| Compound | Symmetry | Functional | Result |
|---|---|---|---|
| Rh3Sr3Si2 | Pnma, orthorhombic | r2SCAN | volume 22.1 Å³/atom |
| BaSr2Zn9 | R-3m | r2SCAN | density of electronic states at εF 0.44 per eV per atom |